crystal  symmetry  case  method  remark  result
Cu3AsTe4  I-42m  -  RPBE  -  E_ads(O) from RPBE 1.47 eV
hafnium tin nitride Hf₄Sn₂N₃  P3̄m1  (0001) surface  RPBE  -  E_ads(O) from RPBE 0.97 eV; ΔE_ads(H₂O) at the RPBE level -0.05 eV; energy of adsorption of O minus that of H₂O using the Hammer–Hansen–Nørskov revised PBE (RPBE) functional 1.02 eV
(0001)-oriented intermetallic MoRu₇ surface  P6̄m2  -  RPBE  -  E_ads(O) from RPBE -0.81 eV; E_ads(C) from RPBE 1.05 eV; DFT-RPBE ΔΔE_ads(C − O) 1.86 eV
Au2TlAl3  R-3m  (0001) surface, slab: large  RPBE  -  E_ads(O) from RPBE 0.63 eV
(001)-oriented intermetallic Fe₃Ga₂ surface  C2/m  -  RPBE  -  E_ads(O) from RPBE -0.01 eV
Nb6Ga5Ge2Si5  Pmma  (001) surface, slab: large  RPBE  -  E_ads(O) from RPBE 0.23 eV
(001)-oriented intermetallic PdCu₄AgAu₆ surface  Pmmm  slab: large  RPBE  -  E_ads(O) from RPBE 2.33 eV; ΔE_ads(OOH) at the RPBE level 4.22 eV; energy of adsorption of O minus that of OOH using the Hammer–Hansen–Nørskov revised PBE (RPBE) functional -1.89 eV
(202̄1)-oriented intermetallic CoNi₃ surface  P3̄m1  slab: large  RPBE  -  E_ads(O) from RPBE 0.13 eV
cobalt iron silicide Co₂FeSi  Cmcm  (221) surface  RPBE  -  E_ads(O) from RPBE -0.49 eV; E_ads(C) from RPBE 1.84 eV; DFT-RPBE ΔΔE_ads(C − O) 2.33 eV
Rh2Pd5Au6Hg2Cd12  C2/m  (001) surface  RPBE  relaxed again into space group P4/mmm  E_ads(O) from RPBE 2.37 eV; ΔE_ads(OOH) at the RPBE level 4.09 eV; energy of adsorption of O minus that of OOH using the Hammer–Hansen–Nørskov revised PBE (RPBE) functional -1.72 eV
nickel zinc germanide Ni₂Zn₃Ge  Fd3̄m  (100) surface  RPBE  relaxed again to a volume 9% larger than its try's  E_ads(O) from RPBE 0.21 eV; ΔE_ads(CO) at the RPBE level -1.09 eV; energy of adsorption of O minus that of CO using the Hammer–Hansen–Nørskov revised PBE (RPBE) functional 1.31 eV
Hf2Pt2In  P42/mnm  (101) surface  RPBE  -  E_ads(O) from RPBE -1.71 eV; ΔE_ads(CO) at the RPBE level -1.11 eV; energy of adsorption of O minus that of CO using the Hammer–Hansen–Nørskov revised PBE (RPBE) functional -0.60 eV
IrPb  P63/mmc  (10-10) surface, slab: large  RPBE  -  E_ads(O) from RPBE 0.55 eV; ΔE_ads(OOH) at the RPBE level 4.02 eV; energy of adsorption of O minus that of OOH using the Hammer–Hansen–Nørskov revised PBE (RPBE) functional -3.48 eV
(0001)-oriented intermetallic Pd₃Cu surface  P3̄m1  slab: large  RPBE  -  E_ads(O) from RPBE 1.47 eV; ΔE_ads(OH) at the RPBE level 0.86 eV; energy of adsorption of O minus that of OH using the Hammer–Hansen–Nørskov revised PBE (RPBE) functional 0.60 eV
Ag3Au8  C2/m  -  RPBE  -  E_ads(O) from RPBE 2.33 eV; ΔE_ads(OH) at the RPBE level 1.16 eV
(0001)-oriented C₂₈GeHf₃₅Sb₁₀Sn₃Tl surface  R3  slab: large  RPBE  relaxed again to a c axis 8% longer than its try's  E_ads(O) from RPBE 0.68 eV
copper platinum tin telluride CuPt₇Sn₈Te₈  P1  (001) surface  RPBE  -  E_ads(O) from RPBE 0.66 eV; ΔE_ads(CO) at the RPBE level -0.60 eV; energy of adsorption of O minus that of CO using the Hammer–Hansen–Nørskov revised PBE (RPBE) functional 1.26 eV
(011)-oriented intermetallic CoIn₂ surface  Fddd  -  RPBE  -  E_ads(O) from RPBE 0.59 eV; ΔE_ads(CO) at the RPBE level -1.56 eV; energy of adsorption of O minus that of CO using the Hammer–Hansen–Nørskov revised PBE (RPBE) functional 2.15 eV
(0001)-oriented intermetallic Ni₃Pt₁₃Cu₂ surface  P3̄1m  -  RPBE  -  E_ads(O) from RPBE 1.93 eV; ΔE_ads(OH) at the RPBE level 1.18 eV; energy of adsorption of O minus that of OH using the Hammer–Hansen–Nørskov revised PBE (RPBE) functional 0.75 eV
iron silicide Fe₁₃Si₃  Pm3̄m  (110) surface  RPBE  -  E_ads(O) from RPBE -0.66 eV
zirconium tantalum carbide Zr₅TaC₆  C2/m  slab: large  RPBE  -  E_ads(O) from RPBE 0.03 eV; ΔE_ads(OH) at the RPBE level -0.08 eV; energy of adsorption of O minus that of OH using the Hammer–Hansen–Nørskov revised PBE (RPBE) functional 0.11 eV
(312̄)-oriented intermetallic Pd₆AuAl surface  C2/m  -  RPBE  -  E_ads(O) from RPBE 0.78 eV; ΔE_ads(CO) at the RPBE level -1.49 eV; energy of adsorption of O minus that of CO using the Hammer–Hansen–Nørskov revised PBE (RPBE) functional 2.28 eV
AgAu2  Immm  -  RPBE  -  E_ads(O) from RPBE 2.56 eV; E_ads(S) from RPBE -0.06 eV; DFT-RPBE ΔΔE_ads(O − S) 2.62 eV
(001)-oriented intermetallic Pt₄CuAl surface  P2₁/m  -  RPBE  -  E_ads(O) from RPBE 1.97 eV
sodium tantalum nitride NaTa₃N₄  P3̄m1  (0001) surface, slab: large  RPBE  -  E_ads(O) from RPBE -1.57 eV
BaIr2O6  R3  (11-20) surface  RPBE  -  E_ads(O) from RPBE 1.21 eV; E_ads(Cl) from RPBE -0.31 eV; DFT-RPBE ΔΔE_ads(O − Cl) 1.52 eV
antiperovskite Fe3InN  Pm-3m  (100) surface  RPBE  -  E_ads(O) from RPBE 0.21 eV; ΔE_ads(CO) at the RPBE level -1.47 eV; energy of adsorption of O minus that of CO using the Hammer–Hansen–Nørskov revised PBE (RPBE) functional 1.69 eV
(010)-oriented AsCu₂Se₃ surface  Fdd2  -  RPBE  relaxed again to a c axis 7% longer than its try's  E_ads(O) from RPBE 1.67 eV; ΔE_ads(OOH) at the RPBE level 4.13 eV; energy of adsorption of O minus that of OOH using the Hammer–Hansen–Nørskov revised PBE (RPBE) functional -2.46 eV
(001)-oriented intermetallic Pd₅PbBi surface  I4/mmm  -  RPBE  -  E_ads(O) from RPBE 1.85 eV; ΔE_ads(OH) at the RPBE level 0.69 eV; energy of adsorption of O minus that of OH using the Hammer–Hansen–Nørskov revised PBE (RPBE) functional 1.16 eV
thallium rhodium oxide TlRh₂O₄  Pmmn  (010) surface, slab: large  RPBE  relaxed again to a volume 8% larger than its try's  E_ads(O) from RPBE 3.14 eV; E_ads(Cl) from RPBE -0.21 eV; DFT-RPBE ΔΔE_ads(O − Cl) 3.36 eV
palladium tin phosphide Pd₅SnP  P4/mmm  (112) surface  RPBE  -  E_ads(O) from RPBE 0.83 eV; ΔE_ads(OH) at the RPBE level 0.54 eV; energy of adsorption of O minus that of OH using the Hammer–Hansen–Nørskov revised PBE (RPBE) functional 0.29 eV
lithium cobalt oxide LiCo₃O₆  C2/m  (001) surface  RPBE  relaxed again to a volume 9% larger than its try's  E_ads(O) from RPBE 3.45 eV